HCOO on Mo(321) in the presence of preadsorbed acac (1.8 ligands/nm²) (1.67 nm² cell, acac: acetylacetonate) was studied in optB88-vdW//rev-vdW-DF2 (remark: the same calculation in rev-vdW-DF2 missed its lab check on clean surfaces; the layer has a lower arrangement that the search missed; the clean surface's cell may differ in width), where its change in adsorption energy from the clean surface (positive if weaker) equals -0.01 eV.

Within r2SCAN, an O atom (bonded to 2 In and 2 Zn; 2.78 Å from the defect) at an O vacancy holding one H (charge -1; as H on metal; the missing O was bonded to 1 In and 3 Zn; nearest metals Zn at 1.7 Å, In at 1.8 Å, Zn at 2.2 Å, Zn at 2.5 Å and Zn at 3.5 Å) in amorphous indium gallium zinc oxide with an atomic ratio of In:Ga:Zn = 1:1:2 (remark: not checked against measurements; a learned potential made the glass; it may ionize in a larger cell; metals trap two of the electrons, and in HSE06 such forms are almost never as stable as charge +1; without the cell's charged background, about 0.2 eV higher per unit of positive charge; with the core hole its sign may differ) is found to have an initial-state O 1s binding-energy shift (relative to its element's mean in the defect-free film) of 0.43 eV and an initial-state O 1s binding-energy shift (relative to the same atom without the defect) of -0.07 eV.

Interstitial H (charge +1) in amorphous indium gallium zinc oxide with an atomic ratio of In:Ga:Zn = 2:2:1 was studied in r2SCAN (remark: not checked against measurements; a learned potential made the glass; without the cell's charged background, about 0.2 eV higher per unit of positive charge; with the core hole its sign may differ; some sites include a lasting rearrangement of the glass), where its initial-state O 1s binding-energy shift (averaged over the O other than a hydroxyl's within 4 Å of the defect, relative to the same atoms without it, mean over 33 sites) equals 0.09 eV, its initial-state O 1s binding-energy shift (averaged over the O other than a hydroxyl's within 4 Å of the defect, relative to the same atoms without it, lowest of 33 sites) equals -0.10 eV and its initial-state O 1s binding-energy shift (averaged over the O other than a hydroxyl's within 4 Å of the defect, relative to the same atoms without it, highest of 33 sites) equals 0.24 eV.

CH3O on Rh(111) at an initial Cp coverage of 1.9 nm⁻² (1.57 nm² of surface per periodic cell) was studied in rev-vdW-DF2 (remark: this method missed its lab check on clean surfaces), where its formation energy (against CH4(g), H2O(g) and H2(g)) equals 1.00 eV.

The Zr–C complex (Zr_Hf–C_O) in o-hafnium(IV) oxide [No. 29] (charge +1, spin 1/2, on the O site with 4 Hf at a mean 2.18 Å, about C1 symmetry, nucleus: Hf with 7 O at 2.03 to 2.25 Å, 4.51 Å from the atom with the most spin) was studied in PBEsol on HSE06 geometries (remark: the electron may be partly the host's own), where its net spin on the atom (in its Voronoi cell) equals 0.006 electrons.

Within optB88-vdW//rev-vdW-DF2, the reaction TiI4* → TiI3* + I* on Si-terminated C54-TiSi2(111) precovered with 5.9 I per nm² (1.36 nm² cell) (remark: the same calculation in rev-vdW-DF2 missed its lab check on clean surfaces' barriers; the layer has a lower arrangement that the search missed; the surface itself rearranges; only an estimate, as no saddle converged) is found to have an activation barrier from the adsorbed reactant of 2.89 eV and an energy of the transition state relative to the gas-phase reactant of 2.09 eV.

Within LAK on r2SCAN geometries, an In atom (bonded to 5 O; 3.70 Å from the defect) at interstitial H (charge +1; as a hydroxyl; nearest metals In at 2.4 Å, In at 2.7 Å, In at 2.8 Å, In at 2.9 Å and In at 3.7 Å) in non-crystalline In2O3 (remark: such values missed their lab check, which had only other elements; a learned potential made the glass) is found to have a quadrupole coupling C_Q of ¹¹⁵In of -121 MHz.

A suspended (10-11)-oriented film, 2.9 nm in thickness, of Ti (titanium) [No. 194] (26 atomic layers, Ti termination top and bottom, bulk-truncated d_12 = 0.37 Å) was studied in RPBE on rescaled r2SCAN geometries (remark: functionals differ widely on its moments), where its largest atomic magnetic moment equals 0.92 μB, its lowest atomic magnetic moment (negative if opposed to the largest) equals -0.05 μB and its net sum of the atomic magnetic moments (per 26-atom cell) equals 2.62 μB.